revPBE run on Al₃AsGa₃P₅ [P1], Pᵢ (q = 0) defect, 24-atom cell, from the pure elements (remark: doubtful: it includes the strain energy of another functional's geometry) finished: formation energy = 3.5 eV